Computed values

Task: estimate the r²SCAN + SOC result for Na4Pd(PO4)2 (C2/m, monoclinic).
Answer: valence spin splitting 0.00 meV, valence spin splitting coefficient α 0.00 eV Å, conduction spin splitting 0.00 meV and conduction spin splitting coefficient α 0.00 eV Å

Q: What does r²SCAN + SOC give for Sr2Nb2O7 (Cmcm, orthorhombic)?
A: The valence spin splitting is 0.00 meV, the valence spin splitting coefficient α is 0.00 eV Å, the conduction spin splitting is 0.00 meV and the conduction spin splitting coefficient α is 0.00 eV Å.